crystal; case; functional; remark; initial-state O 1s binding energy relative to the average for oxygen in the defect-free film [eV]; change in the atom's initial-state O 1s binding energy on introducing the defect [eV]
a-InGaZnO4 (cooling rate 3 K/ps); "O atom (bonded to 1 In and 3 Ga; to 1 In and 2 Ga without the defect; 2.87 Å from the defect) at an O vacancy (charge +2; the missing O was bonded to 2 In and 2 Ga; nearest metals Ga at 2.0 Å, Ga at 2.3 Å, In at 2.5 Å, In at 2.5 Å and Ga at 3.0 Å)"; r²SCAN; "not checked against measurements; a learned potential made the glass; without the cell's charged background, about 0.2 eV higher per unit of positive charge; with the core hole its sign may differ"; 0.78; 0.58